Simulation summary

compound & system & theory & remark & result \\
\hline
2H-aluminum nitride & vacancy on the N sublattice (V$_{N}$), charge -2, spin 1/2, about Cs symmetry, nucleus: Al with 3 N at 1.93 to 1.96 Å, 2.74 Å from the atom with the most spin & r²SCAN on HSE06 geometries & rough, as it's sensitive to the k-mesh; the isotropic part lacks core polarization & isotropic hyperfine parameter a for ²⁷Al 73.1 MHz; b(²⁷Al) = (A$_{∥}$ − A$_{iso}$)/2 -8.42 MHz \\
rhombohedral aluminum fluoride & Cu interstitial (Cu$_{i}$) & r²SCAN & - & Bader charge of the Cu atom in charge state +2 1.46 e; Bader charge of the Cu atom in charge state +1 0.82 e; Bader charge of the Cu atom in charge state 0 0.28 e; Bader charge of the Cu atom in charge state -1 -0.46 e \\